Computed values

Formula & Symmetry & Functional & Remark & Formation energy [eV per atom] & lab value \\
\hline
tetragonal Ba₂NiPd₃P₈ & P4̄m2, No. 115 & DFT-PBEsol & - & -0.74 & - \\
monoclinic AgCuAlGaSe₄ & Pm, No. 6 & DFT-HSE06 & - & -0.66 & - \\
Zr10ZnCdPb6 & P-31m & PET-MAD-S 1.6 (machine-learned potential) & - & -0.41 & - \\
monoclinic NbSn₂S₄Se₂ & C2/m, No. 12 & r2SCAN+D3(BJ) & - & -0.68 & - \\
tetragonal SrZn₂As₂ & I4/mmm, No. 139 & MS-PBEl & doubtful: it includes the strain energy of another functional's geometry & -0.60 & - \\
orthorhombic Ru₃Ga₂Al & Cmmm, No. 65 & BLYP & doubtful: it includes the strain energy of another functional's geometry & -0.23 & - \\
orthorhombic Pd₂Bi & Cmc2₁, No. 36 & r2SCAN+SOC & doubtful: it includes the strain energy of another functional's geometry & -0.17 & - \\
Zr2Pt2S6TeSe & Cm & rev-vdW-DF2 & doubtful: it relaxed to a cell whose proportions differ from the given one's by over 8% & -1.04 & - \\
monoclinic CeNiAl₃Si & Cm, No. 8 & PET-OMat-S (machine-learned potential) & - & -0.55 & - \\
orthorhombic Mn₂AlGaGe₂ & Imma, No. 74 & DFT-HSE06 & doubtful & -0.07 & - \\
hexagonal HfNi₆Ge₆ & P6/mmm, No. 191 & DFT-r2SCAN & - & -0.30 & - \\
trigonal Sn₄Cd₃HgS₈ & P3̄m1, No. 164 & DFT-r2SCAN & - & -0.27 & - \\
B19 VPt & Pmma & MACE-MPA-0 (machine-learned potential) & - & -0.54 & - \\
cubic dinickel boride (Ni₂B) & Fm3̄m, No. 225 & vdW-DF2 & doubtful: it includes the strain energy of another functional's geometry & -0.10 & Ni2B (tetragonal, I4/mcm): formation enthalpy -63.8 kJ/mol, or -0.22 eV/atom (298 K) \\
tetragonal La₄PdAg₃ & P4/mmm, No. 123 & DFT-r2SCAN & - & -0.39 & - \\
tetragonal TaTiNb₂Zn₁₂ & I4/mmm, No. 139 & DFT-r2SCAN & - & -0.18 & - \\